formula  system  functional  remark  result
single-layer ZrSe2 stacked on polar single-layer In2S3 with the α-In2Se3 structure  1×1 cell on a 1×1 polar layer, mismatch taken up by the polar layer, as its dipole flips from pointing away from ZrSe2 to pointing at it  rev-vdW-DF2 with spin-orbit coupling  not checked against measurements; rough, as the gap is nearly or fully closed  change in ΔE_V (E_V of ZrSe2 minus E_V of the polar layer) -1.348 eV; mean electrostatic potential shift Δφ at the atoms of ZrSe2 minus that at the atoms of the polar layer 1.287 V
ML SnS2 atop polar ML CuInP2Se6  √3×√3 on 1×1 cells, rotated by 30°, the polar layer strained to fit, as the polar layer's dipole switches from away from SnS2 to toward it  rev-vdW-DF2 with spin-orbit coupling  not checked against measurements  change in ΔE_V (E_V of SnS2 minus E_V of the polar layer) -0.250 eV; mean electrostatic potential shift Δφ at the atoms of SnS2 minus that at the atoms of the polar layer 0.248 V
ML HfS2 atop polar ML CuInP2S6  √3×√3 on 1×1 cells, rotated by 30°, the polar layer strained to fit, as the polar layer's dipole switches from away from HfS2 to toward it  rev-vdW-DF2 with spin-orbit coupling  not checked against measurements  change in ΔE_V (E_V of HfS2 minus E_V of the polar layer) -0.441 eV; variation of the conduction band offset (CBO), taken as HfS2 minus the polar layer -0.501 eV; mean electrostatic potential shift Δφ at the atoms of HfS2 minus that at the atoms of the polar layer 0.490 V